First-principles data

Formula, System, Theory, Minimum Al-Co distance from the solute [Å], Minimum Al-Si distance from the solute [Å], q_Bader of the Al solute [e], Voronoi atomic volume of segregated Al [Å^3]
Al substituting for Si at the Σ3 (112)[1-10] symmetric tilt boundary in fluorite CoSi₂, "most favorable segregation site, 1 solute per 1.04 nm²", r²SCAN, 2.34, 2.49, 2.20, 13.7